DFT results

| formula | space group | functional | remark | enthalpy of formation [eV atom⁻¹] |
|---|---|---|---|---|
| SnGeS2 | R-3m | DFT (PBEsol) | - | -0.4 |
| HgCd2O3 | Cm, #8 | DFT (PBEsol) | - | -0.8 |
| ordered AlP0.5As0.5 | R3m, #160 | DFT-LDA | doubtful: it includes the strain energy of another functional's geometry | -0.5 |
| BaHfH6 | R-3m, #166 | r2SCAN meta-GGA | - | -0.2 |
| ordered In0.4Ga0.6As0.4Sb0.6 | Cm, #8 | PET-OMat-S (machine-learned potential) | - | -0.2 |
| Ni2NCl | P-4m2, #115 | DFT (PBEsol) | - | 0.0 |
| MgNi2P | Pnma, #62 | DFT (PBEsol) | - | -0.6 |
| Ni2Co3Al3 | P4mm, #99 | DFT (PBEsol) | - | -0.2 |
| Al2S2Se | P-3m1, #164 | PBE+D3(BJ) | - | -0.8 |
| ScAl3N4 | Pm-3m | PET-MAD-S 1.6 (machine-learned potential) | - | -1.5 |
| MgGeCSe | R3m, #160 | DFT-LDA | - | 0.4 |
| HgMnTe2 | Pmmm | PET-OMat-S (machine-learned potential) | - | 0.0 |